Compound & Functional & Remark & Separation energy [J/m2] \\
\hline
Σ33 [11-2](714) symmetrical tilt grain boundary in face-centered cubic iridium & DFT (PBEsol) & not checked against measurements & 4.87 \\
(301) twin boundary of MnP-structured NiSi & r2SCAN meta-GGA & not checked against measurements & 4.03 \\
Σ83 (735)[11-2] symmetric tilt grain boundary in CsCl-type IrAl & r2SCAN meta-GGA & not checked against measurements & 3.31 \\
Σ83 [1-10]/(119) STGB of an fcc aluminum bicrystal & r2SCAN meta-GGA & not checked against measurements & 1.63 \\
(31-42) twin boundary in ruthenium with the hexagonal close-packed structure & RPBE & not checked against measurements & 4.07 \\
Σ13 (431)[-111] symmetric tilt grain boundary in diamond-cubic C & DFT (PBEsol) & not checked against measurements & 7.74 \\
Σ19 (331)[1-10] symmetric tilt grain boundary in rock-salt HfN & r2SCAN meta-GGA & not checked against measurements & 3.19 \\
Σ27 (115)[1-10] symmetric tilt grain boundary in diamond-cubic Ge & r2SCAN meta-GGA & not checked against measurements & 1.81 \\
Σ3 [1-10] asymmetric tilt grain boundary with (771)/(113) boundary planes in fcc Rh & DFT (PBEsol) & not checked against measurements & 4.92 \\
Σ17(410)[001] STGB in diamond-cubic Si & r2SCAN meta-GGA & not checked against measurements & 2.43 \\
Σ9 (552)/(-1-12)[1-10] asymmetric tilt grain boundary in CsCl-type RhAl & RPBE & not checked against measurements & 2.36 \\
the (116)[1-10] symmetric tilt grain boundary in C11b MoSi2 & r2SCAN meta-GGA & not checked against measurements & 3.97 \\
(101)[010] symmetric tilt grain boundary in θ-CuAl2 & r2SCAN meta-GGA & not checked against measurements; a lower structure may exist & 2.26 \\
Σ29 (730)[001] symmetric tilt grain boundary in bcc Ta & DFT (PBEsol) & not checked against measurements & 3.98 \\
the Σ7 (41-50) twin boundary in WC-type TaN & r2SCAN meta-GGA & not checked against measurements; a lower structure may exist & 3.90 \\
(120) twin boundary in the monoclinic phase of ZrO2 & r2SCAN meta-GGA & not checked against measurements & 2.10 \\